{"formula": "the reaction SiI3N(CH3)2* → SiI2N(CH3)2* + I* on Si-terminated NbSi2(10-12)", "xc": "rev-vdW-DF2", "remark": "further bonds break past the saddle", "Si-I distance in the transition state (breaking bond) [Å]": 2.88, "magnitude of the transition state's imaginary frequency (rigid slab) [cm-1]": 5, "net Bader charge on the adsorbate in the transition state [e]": -0.56, "zero-point correction to the forward barrier [eV]": -0.01}